{"formula": "Sr₂FeO₃F", "sg": "I4mm, tetragonal", "case": "neutral missing F atom (v_F), 28 atoms/cell", "xc": "DFT (PBEsol)", "net μ_spin per cell [μB]": 1, "largest single-site spin moment (m_max) [μB]": 3.354}
{"formula": "BaPdAlSi₂(100) surface", "sg": "I4̄m2, tetragonal", "case": "film thickness 8.6 Å", "xc": "DFT-LDA", "work function [eV]": 3.35}
{"formula": "Ga₆Te₃SeS₂", "sg": "Cm, monoclinic", "case": "Sn-for-Ga substitution (Sn_Ga) (site 4 of 6), site fraction 1/18", "xc": "r²SCAN+D3(BJ)", "cell length a [Å]": 17.94, "cell length b [Å]": 3.878, "c-axis length [Å]": 10.03, "doped-site bond distance d_avg, averaged over the 4 nearest neighbours [Å]": 2.804, "volume change per atom [%]": 0.972}
{"formula": "Hf₂TiGe₂(101) surface", "sg": "P4/mbm, tetragonal", "case": "film thickness 9.8 Å", "xc": "DFT-LDA", "work function [eV]": 3.77}
{"formula": "KZnP", "sg": "P63/mmc", "case": "(11-20) surface, 6.1 Å film", "xc": "HSE06 hybrid DFT", "surface energy [J/m^2]": 0.57}
{"formula": "scheelite-type EuVO₄(001) surface", "case": "film thickness 5.7 Å", "xc": "r2SCAN meta-GGA", "electron affinity [eV]": 6.93}
{"formula": "SnSb₂Te₄", "sg": "R3̄m, rhombohedral", "case": "Ag-for-Sn substitution (Ag_Sn), site fraction 1/4", "xc": "HSE06 hybrid DFT", "remark": "doubtful: it includes the strain energy of another functional's geometry", "substitutional energy [eV]": 0.51}
{"formula": "GaAl₄PAs₄", "sg": "Imm2, orthorhombic", "xc": "HSE06 hybrid DFT", "volume per atom [A^3/atom]": 22.4}
{"formula": "HfPdGe", "sg": "P31m, trigonal", "case": "Ga-for-Ge substitution (Ga_Ge) (next to 6 Hf and 3 Pd), site fraction 1/9", "xc": "r2SCAN meta-GGA", "average DOS within approximately ±0.4 eV of the Fermi level [states/eV per atom]": 0.423}
{"formula": "Ti4FePd3", "sg": "P4/mmm", "case": "(110) surface, 10.0 Å film", "xc": "HSE06 hybrid DFT", "work function [eV]": 4.04}
{"formula": "Si₄Se₃S", "sg": "P1, triclinic", "xc": "PET-OMAD-S (machine-learned potential)", "remark": "doubtful: it includes the strain energy of another functional's geometry", "E_form [eV/atom]": -0.33}
{"formula": "VW₂GeSi₅(010) surface", "sg": "Fmm2, orthorhombic", "case": "film thickness 6.8 Å", "xc": "DFT (PBEsol)", "work function [eV]": 4.52}